{"formula": "amorphous In-Zn oxide (In:Zn = 5:1)", "case": "O atom (bonded to 4 In; 2.61 Å from the defect) at interstitial H (charge +1; as a hydroxyl; nearest metals Zn at 2.4 Å, In at 2.6 Å, In at 2.7 Å, In at 3.0 Å and In at 3.1 Å)", "xc": "LAK on r2SCAN geometries", "remark": "such values missed their lab check; a learned potential made the glass", "¹⁷O C_Q [MHz]": 3.28}
{"formula": "amorphous In-Ga-O with In:Ga = 1:2", "case": "O atom (neighbours Ga at 1.82 Å (which has 4 O), In at 2.21 Å (7 O), In at 2.22 Å (5 O); 2.97 Å from the defect) at an O vacancy (charge 0; the missing O was bonded to 1 In and 2 Ga; nearest metals In at 1.7 Å, Ga at 1.8 Å, Ga at 2.8 Å, Ga at 3.1 Å and In at 3.3 Å), 1 eV smearing, energy calibration from the experimental ZnO peak position", "xc": "r2SCAN with a full core hole", "remark": "such values missed their lab check; a learned potential made the glass; includes a lasting rearrangement of the glass", "position of the 5th of 6 absorption peaks at the O K edge [eV]": 543.5, "position of the 6th of 6 absorption peaks at the O K edge [eV]": 545.5}
{"formula": "ligand redistribution IrCl3(g) + SiH2Cl2(g) → IrHCl2(g) + SiHCl3(g)", "xc": "PBE0-D3(BJ)//ωB97X-D3(BJ)", "remark": "not checked against measurements; strong spin-orbit coupling is left out", "enthalpy of the transition state at 298 K relative to the separated reactants for step 2 of 2 on the triplet pathway [kJ mol⁻¹]": -85.9}
{"formula": "O site occupied by H in a stack of amorphous Al2O3 between two TiN(001) contacts with an extra 5.2 O per nm²", "case": "site in the amorphous Al2O3 film with 3 Al bonds, 8.8 Å from the electrode's outermost plane at interface 1, 8.6×10¹³ cm⁻²", "xc": "r2SCAN meta-GGA", "remark": "one site in one model; includes another atom's leaving its site", "charge state adopted at the electrode's Fermi energy [e]": 1, "Bader electron transfer from the defect to the electrode": 0.34, "hydrogen Bader charge [e]": -0.80, "minimum bond length at the H atom (H–Al bond) [angstrom]": 1.700}
{"formula": "TaB2", "sg": "P6/mmm", "case": "Mn migration by the vacancy mechanism, on Ta's site, paired with a vacancy of Ta", "xc": "r2SCAN meta-GGA", "remark": "not checked against measurements; the ideal crystal is unstable in this method; an upper bound; activation energies built on it missed their lab check", "migration barrier within the (001) plane [eV]": 5.46, "upper limit on the migration energy for diffusion in all three dimensions [eV]": 7.90, "energy of the highest solute–vacancy exchange transition state above the lowest-energy solute–vacancy pair [eV]": 1.95}
{"formula": "monoclinic HfO2", "sg": "P21/c, no. 14", "case": "N_O-N_O complex, O sites with 3 Hf ligands, mean bond length 2.08 Å, and 3 Hf ligands, mean bond length 2.08 Å, net spin moment 0 μB when the charge is 0 and 1 μB when it is -1, metastable geometry at charge -1", "xc": "DD-r2SCAN", "remark": "it has rearranged away from the named sites; one charge is never the lowest (negative U); such values missed their lab check", "vertical photoionization energy for electron emission from charge state -1 [eV]": 2.50}
{"formula": "hexagonal La2O3", "case": "Cu_La defect, total magnetic moment 2 μB for q = +2 and 1 μB for q = +1", "xc": "DD-r2SCAN", "remark": "it has rearranged away from the named sites; the same atoms are lower as another defect", "total mass-weighted distortion ΔQ (+2/+1) [amu^½ Å]": 3.68, "maximum ionic displacement between the +2 and +1 charge states [angstrom]": 0.18}
{"formula": "hydrogen transfer to the surface (AlH(CH3)2* → Al(CH3)2* + H*) on θ-CuAl2(001) with Al termination and an initial Cl adatom density of 9.6 nm⁻²", "case": "slab area 1.46 × 10⁻¹⁴ cm² per cell", "xc": "RPBE//rev-vdW-DF2", "remark": "the layer has a lower arrangement that the search missed; the surface itself rearranges; the layer rearranges into a higher form than its reference, and a lower one may exist; may include a further rebuilding of the surface; any barrier to entering the layer is left out", "transition-state level on the energy profile, with the gas-phase reactant as zero [eV]": -0.13}
{"formula": "amorphous In-Ga-Zn oxide (In:Ga:Zn = 3:1:1)", "case": "O atom (bonded to 3 In and 1 Zn; 3.96 Å from the defect) at an O vacancy with one H 3.9 Å away (charge +1; as H on metal; the missing O was bonded to 1 In and 3 Zn; the metals nearest to the vacant site are Zn at 2.0 Å, Zn at 2.1 Å, Zn at 2.4 Å, In at 2.5 Å and In at 3.0 Å)", "xc": "r2SCAN meta-GGA", "remark": "not checked against measurements; a learned potential made the glass; without the cell's charged background, about 0.2 eV higher per unit of positive charge; with the core hole its sign may differ", "ΔE_B(O 1s, initial state) with respect to the pristine-film O average [eV]": 0.28, "O 1s binding energy shift without final-state effects, relative to the same atom in the absence of the defect [eV]": 0.07}
{"formula": "Ge(100)(2×1) with 0.5 ML OH and 0.5 ML H paired on each dimer, with OH confined to one side of the row", "case": "C atom (in C2H6Al; bonded to 3 H and Al; one of 2 alike) of the adsorbed product of the step O-H* + AlMe3 → O-AlMe2* + CH4, θ = 0.78 nm⁻²", "xc": "PBEsol ΔSCF on r2SCAN+rVV10 geometries", "remark": "its lab check passed, but had no case like this; the product may have lower forms", "BE(C 1s) relative to E_vac of the surface prior to adsorption (single-line experimental calibration) [eV]": 287.84}
{"formula": "bare anatase TiO2(101)", "case": "reaction AlCl3 → AlCl2* + Cl* (dissociative adsorption), simulation box cross-sectional area: 1.16 nm2", "xc": "r2SCAN+rVV10", "computed energy gap of the unreacted thin slab including surface states [eV]": 2.89, "computed thin-slab band gap including surface states with the products adsorbed [eV]": 2.01}
{"formula": "amorphous Si3N4 with 4.3 F and 4.3 NH per nm²", "case": "etch step (*N)SiF3 + CHF3(g) → *N(CHF2) + SiF4(g) (CHF3 breaking the last Si-N back bond; once the site has reacted with 2 HF), at the Si that starts bonded to F at 1.57, F at 1.58, F at 1.58 and N at 1.67 Å, whose 1.67 Å bond breaks, 1.16 nm² cell", "xc": "transition-state theory on HSE06-D3(BJ)//r2SCAN+rVV10", "remark": "r2SCAN+rVV10 missed its lab check on barriers; its edge-sharing tetrahedra may be unusually reactive; one patch of a glass that a learned potential made; one site of one small amorphous model; the surface is metastable, as it has a lower form", "log base 10 of the number of barrier crossings per second per open site from the gas at 25 °C and 1 Torr": -44.9, "log base 10 of the number of barrier crossings per second per open site from the gas at 250 °C and 1 Torr": -25.3, "log base 10 of the number of barrier crossings per second per open site from the gas at 600 °C and 1 Torr": -14.7, "log10 of the rate constant in s⁻¹ for reaction from the adsorbed state at 25 °C": -39.2, "log10 of the rate constant in s⁻¹ for reaction from the adsorbed state at 250 °C": -17.8, "log10 of the rate constant in s⁻¹ for reaction from the adsorbed state at 600 °C": -6.3}
{"formula": "clean Al(111) surface", "case": "band of the antisymmetric C-H stretch of CH3 bonded to Si (6 modes per cell) at the reacting site before the step SiMe3* → SiMe2* + Me* (earlier: SiMe3(NMe2) dissociates at its bond to NMe2), computational cell 1.1 nm² in area", "xc": "DFT (PBEsol)", "average length of the stretching bonds [angstrom]": 1.105}
{"formula": "otherwise H-passivated Si(001)-2×1 surface with non-rebonded SB steps", "case": "reaction GeCl4(g) → GeCl3* + Cl* (dissociative adsorption) at two neighbouring atoms of a step's edge (bare Si and bare Si), slab model with a 4.73 nm² lateral cell", "xc": "r2SCAN+rVV10", "remark": "not checked against measurements", "precursor-state adsorption energy before reaction (negative = bound) [eV]": -0.41, "energy change on going from the separated reactants to the product [eV]": -2.88}
{"formula": "cubic Sc2O3", "sg": "Ia-3", "case": "N on O's site next to N on O's site, charge +1, C2 symmetry", "xc": "RPBE at r2SCAN's lattice", "length of the defect's N-N bond [angstrom]": 1.372}
{"formula": "pristine In0.5Ga0.5As(110)", "case": "recoil ejection of In from the surface, one trajectory, In atom with 3 In-As bonds to the surface, 0.71 Å down from the highest atom, given 6.46 eV at 25° from the outward surface normal, random unshadowed azimuth, cell area 1.46 nm², T = 0 K", "xc": "r2SCAN molecular dynamics", "force on In at 19.12 fs (positive back toward the surface) [eV/Å]": 1.79, "force on In at 37.14 fs (positive back toward the surface) [eV/Å]": 2.15, "force on In at 57.15 fs (positive back toward the surface) [eV/Å]": 0.87, "force on In at 82.14 fs (positive back toward the surface) [eV/Å]": 0.76, "force on In at 104.88 fs (positive back toward the surface) [eV/Å]": 0.86, "force on In at 129.34 fs (positive back toward the surface) [eV/Å]": 0.82}
{"formula": "perovskite BaTiO3 with 1 Pb for Ba in 8 formula units", "case": "stress-free, space group R3m, pseudocubic axes a ≤ b ≤ c, single domain at 0 K and fixed strain", "xc": "DFT-LDA", "remark": "the same calculation in r2SCAN+rVV10 missed its lab check; the cell is polar, so this may be a frozen ferroelectric's response", "mean static relative permittivity": 111, "static dielectric tensor component ε_aa": 111, "static relative permittivity along the b axis": 111, "static dielectric tensor component ε_cc": 111}
{"formula": "beta-YF3", "case": "Ar_i defect", "xc": "r2SCAN meta-GGA", "remark": "the guest may have taken a host atom's site; this charge state isn't settled", "d_NN(Ar–F) at q = +1 [angstrom]": 2.58}
{"formula": "AP-stacked CdI2-type PbBr2 bilayer in the AbC AcB registry", "case": "stacking listed bottom to top, anions in uppercase", "xc": "optB86b-vdW", "remark": "not checked against measurements; sensitive to the choice of valence shells", "distance from the top atomic plane of the lower layer to the bottom atomic plane of the upper layer [angstrom]": 2.952}
{"formula": "the first transition state in the aqueous cleavage of the Si-O bond of SiF3-OSiH3 (a cluster model of SiO2) by HF", "case": "1 further explicit water, etchant at 1 mol/L, associative path; at this point: Si-F forms and H transfer", "xc": "ωB97M-V/SMD//B3LYP-D4", "WBI(Si–O_leaving)": 0.76, "IAO atomic charge at the Si centre [e]": 2.08, "IAO-derived partial atomic charge on the O being displaced [e]": -1.02, "Wiberg bond order (WBO) of the forming silicon–fluorine bond": 0.23}
{"formula": "bilayer of MoSiGeN4 (N-Ge-N-Mo-N-Si-N from the bottom) on MoSiGeN4 (N-Si-N-Mo-N-Ge-N from the bottom) in AbBcBbA BcCaCcB stacking", "case": "stacking listed bottom to top, anions in uppercase", "xc": "r2SCAN+rVV10", "remark": "not checked against measurements", "valence band maximum at the Γ point with respect to the top-surface vacuum level [eV]": -5.116, "layer 1 contribution to the VBM (layers counted from the bottom) [%]": 69, "layer 2 contribution to the VBM (layers counted from the bottom) [%]": 31, "conduction band minimum at K relative to the top vacuum level [eV]": -3.806, "layer-projected weight of the conduction band minimum (CBM) on layer 1 from the bottom [%]": 0.00, "layer-projected weight of the conduction band minimum (CBM) on layer 2 from the bottom [%]": 100}
{"formula": "Ni2Al3", "sg": "P-3m1, no. 164", "case": "freestanding [0001]-oriented nanowire, 0.59 nm in diameter,, wire stoichiometry Al6Ni4, 10 atoms in the 1D unit cell, temperature 300 K, axial current flow", "xc": "r2SCAN meta-GGA", "remark": "not checked against measurements", "ballistic-limit conductance (chemical potential shift Δμ = -0.2 eV) [G₀]": 3.34, "ballistic-limit conductance (chemical potential shift Δμ = -0.1 eV) [G₀]": 2.93, "ballistic-limit conductance (chemical potential shift Δμ = +0.1 eV) [G₀]": 0.925, "ballistic-limit conductance (chemical potential shift Δμ = +0.2 eV) [G₀]": 1.24}
{"formula": "amorphous In-Ga-Zn oxide (In:Ga:Zn = 1:2:1)", "case": "Ga atom (bonded to 4 O; 3.98 Å from the defect) at interstitial H (charge -1; as H on metal; nearest metals Ga at 1.7 Å, In at 2.1 Å, Zn at 3.5 Å, Ga at 3.6 Å and Ga at 3.8 Å)", "xc": "r2SCAN meta-GGA", "remark": "such values missed their lab check; a learned potential made the glass; usually not the lowest form at this charge; includes a lasting rearrangement of the glass", "nuclear quadrupole coupling constant C_Q of ⁷¹Ga [MHz]": -18.1, "EFG tensor asymmetry": 0.87}
{"formula": "HfO2:Ti (Pca2₁, Ti on 6.25% of cation sites)", "case": "(111) film under -2% biaxial strain, one quasirandom Hf30Ti2O64 supercell, lowest of the unconstrained polarization-reversal paths found, 32 f.u. reversed", "xc": "DFT-LDA", "remark": "not checked against measurements", "energy barrier to polarisation reversal, ΔE_b [meV per formula unit]": 26.1}
{"formula": "cubic Y2O3", "case": "Sn_Y defect, yttrium site having 6 oxygen neighbours, mean distance 2.28 Å, excess of spin-up over spin-down worth 1 μB at charge 0 and 0 μB at charge -1", "xc": "HSE06 hybrid DFT", "remark": "one charge is never the lowest (negative U)", "total mass-weighted distortion ΔQ (0/-1) [amu^½ Å]": 2.88, "maximum ionic displacement between the 0 and -1 charge states [angstrom]": 0.32}
{"formula": "amorphous In-Ga-O with In:Ga = 2:1", "case": "O atom (bonded to 2 In and 1 Ga at 1.86 to 2.15 Å), non-defective cell, melt-quench realization 3", "xc": "r2SCAN with semicore states", "remark": "such values missed their lab check; a learned potential made the glass", "¹⁷O C_Q [MHz]": 6.17}
{"formula": "gaseous Si(CF3)Cl3", "case": "name: trichloro(trifluoromethyl)silane", "xc": "binary-encounter-Bethe (BEB) theory on G0W0 levels//ωB97X-D3(BJ)", "remark": "not checked against measurements", "electron energy at which the ionization cross section peaks [eV]": 85}
{"formula": "Ga2O3 (amorphous)", "case": "Ga atom (bonded to 4 O at 1.80 to 1.90 Å) (the lower in coupling of 2 such), non-defective cell, melt-quench realization 8", "xc": "LAK on r2SCAN geometries", "remark": "such values missed their lab check; a learned potential made the glass; the sign means little, as η is near 1", "nuclear quadrupole coupling constant C_Q of ⁷¹Ga [MHz]": 18.5}
{"formula": "clean (2×2)-reconstructed InN(0001) with indium adatoms", "case": "neutral As atom on N's site, slab model with a 1.30 nm² lateral cell", "xc": "r2SCAN+rVV10", "remark": "includes a rearrangement of the surface", "average As bond length to host neighbours, 4th atomic layer [angstrom]": 2.63}
{"formula": "ZrSiO4", "sg": "I41/amd", "case": "vacancy of O next to a vacancy of O, charge -1, spin 1/2, about C2 symmetry, nucleus: Zr with 6 O at 2.23 to 2.32 Å, with the most spin", "xc": "DD-PBE0 on HSE06 geometries", "remark": "this charge is never the stable one", "site spin magnetisation (Voronoi-cell integration) [electrons]": 0.745}
{"formula": "zircon-type HfSiO4", "case": "Sc_Hf defect, charge 0, spin 1/2, about C1 symmetry, nucleus: O with 1 Si at 1.63 Å, 1 Sc at 2.17 Å and 1 Hf at 2.20 Å, 2.62 Å from the atom with the most spin", "xc": "HSE06 hybrid DFT", "remark": "a lower, rearranged state exists; the sign means little, as η is near 1", "C_Q(¹⁷O) [MHz]": 3.19, "asymmetry parameter of the electric-field-gradient (EFG) tensor": 0.96}
{"formula": "the reactant complex of the gas-phase oxidative addition CuCp + H2O → CuHCp(OH)", "case": "singlet", "xc": "ωB97M-V//ωB97X-D3(BJ)", "remark": "not checked against measurements", "enthalpy minus the summed enthalpies of the isolated reactants, all at 298 K [kJ mol⁻¹]": -77.2}